Simulation summary

formula	space group	system	method	remark	E_f [eV]
Li2AuAlAs2	R3m	neutral Au-on-Al antisite, 24-atom cell, from the pure elements	PBEsol	-	0.14
loellingite FeAs₂	-	neutral vacant iron site (VFe), 24-atom host supercell, As-rich regime	LDA	doubtful: it includes the strain energy of another functional's geometry	1.40
trigonal In₃GaP₂As₂	P3m1	neutral gallium self-interstitial (Gaᵢ), vs. pure elements, 32 atoms/cell	PBEsol	doubtful	1.70
B2 NiAl	Pm-3m	neutral Ni vacancy, 32-atom cell, Ni-rich	PBE	doubtful: it includes the strain energy of another functional's geometry	1.07
monoclinic CsBaSb₄	Pm	neutral cesium antisite on the barium site (CsBa), vs. pure elements, 36 atoms/cell	PET-OMAD-S (machine-learned potential)	-	1.81
hexagonal TiMoSe₂Te₂	P6̄m2	neutral vacant titanium site (VTi), vs. pure elements, 24 atoms/cell	LDA	-	2.25
monoclinic W₄Se₅Te₃	Pm	neutral vacant tellurium site (VTe) (site 2 of 3), vs. pure elements, 24 atoms/cell	rev-vdW-DF2	-	2.62
TaWMoRu	F-43m	neutral Ta vacancy, 32-atom cell, from the pure elements	PBE	doubtful: it includes the strain energy of another functional's geometry	1.56
tetragonal AlNbO₄	I4̄m2	neutral oxygen self-interstitial (Oᵢ), vs. pure elements, 30 atoms/cell	AM05	doubtful: it includes the strain energy of another functional's geometry	0.92
orthorhombic PtNi₃Si₄	Pmc2₁	neutral nickel antisite on the silicon site (NiSi) (site 3 of 4), vs. pure elements, 32 atoms/cell	r²SCAN	doubtful: it includes the strain energy of another functional's geometry	1.16
rock salt LaAs	-	neutral vacant arsenic site (VAs), 32-atom host supercell, La-rich regime	PBEsol	doubtful: it includes the strain energy of another functional's geometry	0.14
monoclinic GeSi₂	C2/m	neutral vacant germanium site (VGe) (next to 3 Ge and 1 Si), 72-atom host supercell, Ge-rich regime	PBEsol	doubtful	2.41
Mg2Zn2S3Se	P3m1	neutral Mg-on-Zn antisite (next to 1 S and 3 Se), 32-atom cell, from the pure elements	PET-MAD-S 1.6 (machine-learned potential)	-	-1.09
CuAu-ordered GaAlAs2	P-4m2	neutral Cu interstitial, 32-atom cell, from the pure elements	r²SCAN	doubtful: it includes the strain energy of another functional's geometry	2.06
tetragonal AlGaP₂	P4̄m2	neutral vacant aluminum site (VAl), vs. pure elements, 32 atoms/cell	PBEsol	-	4.97
trigonal PtCuAl₃	P3m1	neutral copper antisite on the platinum site (CuPt), vs. pure elements, 30 atoms/cell	revPBE	doubtful: it includes the strain energy of another functional's geometry	2.05
CdTe	-	neutral oxygen interstitial defect (Oᵢ), 32-atom host supercell, Cd-rich regime	SevenNet-l3i5 (machine-learned potential)	-	-0.20
K2PdCl4	P4/mmm	neutral K vacancy, under +0.75% of biaxial strain in the (001) plane, 28-atom cell, from the pure elements	PET-OMat-S (machine-learned potential)	-	4.09
trigonal Nb₂W₂S₃Se₅	P3m1	neutral selenium antisite on the sulfur site (SeS) (site 3 of 3), vs. pure elements, 36 atoms/cell	PET-MAD-S 1.6 (machine-learned potential)	doubtful: it includes the strain energy of another functional's geometry	0.49
rhombohedral GaAlO₃	R32	neutral aluminum antisite on the gallium site (AlGa), vs. pure elements, 40 atoms/cell	r²SCAN	-	-3.08
monoclinic Ge₇Si₃	Cm	neutral lithium interstitial defect (Liᵢ), 30-atom host supercell, Ge-rich regime	PBEsol	-	0.23
tetragonal Ti₂HgC₂	P4mm	neutral carbon antisite on the mercury site (CHg), vs. pure elements, 40 atoms/cell	r²SCAN	-	2.72
CsCl-type MgSc	-	neutral scandium antisite on the magnesium site (ScMg), 32-atom host supercell, Mg-rich regime	PET-MAD-S 1.6 (machine-learned potential)	-	0.63
trigonal Cd₃Zn₃S₅Se	P3m1	neutral zinc antisite on the cadmium site (ZnCd) (site 3 of 3), vs. pure elements, 36 atoms/cell	MACE-MPA-0 (machine-learned potential)	-	-0.39
2H-GaCuO₂	-	neutral hydrogen interstitial defect (Hᵢ), vs. pure elements, 32 atoms/cell	r²SCAN	-	0.84
SnHfNb2S8	P3m1	neutral Nb interstitial, 48-atom cell, from the pure elements	rev-vdW-DF2	doubtful: it includes the strain energy of another functional's geometry	-1.14
Nb₂CSn MAX phase	-	neutral carbon antisite on the tin site (CSn), vs. pure elements, 32 atoms/cell	PBEsol	-	2.99
monoclinic HfZrN₂	Pm	neutral vacant hafnium site (VHf) (site 3 of 3), vs. pure elements, 24 atoms/cell	PBEsol	-	3.03
orthorhombic TiSiO₄	Pnc2	neutral vacant oxygen site (VO) (next to 1 Si and 2 Ti), vs. pure elements, 24 atoms/cell	MACE-MPA-0 (machine-learned potential)	-	5.45
monoclinic In₂GaAl₃P₆	Cm	neutral vacant aluminum site (VAl) (site 2 of 2), vs. pure elements, 36 atoms/cell	r²SCAN	doubtful: it includes the strain energy of another functional's geometry	5.46
Li2TaNbO6	R3	neutral Li vacancy (site 2 of 2), 40-atom cell, from the pure elements	PBE	doubtful: it includes the strain energy of another functional's geometry	5.06
3R-MoTe2	R3m	neutral Te vacancy (site 1 of 2), 36-atom cell, Mo-rich	r2SCAN+rVV10	-	2.36